Computed values

- Sn3S3Se2Te (Cm), sheet, 2 layers: DFT-LDA (remark: doubtful: the smearing may have much effect on the result) electron affinity χ 5.90 eV
- V$_4$SeS$_3$ (Pm, No. 6): r²SCAN reflectance at 589 nm 51.23 %, optical constant n at 589 nm 3.258, optical constant n at 193 nm 2.319, optical extinction coefficient at a wavelength of 193 nm 2.088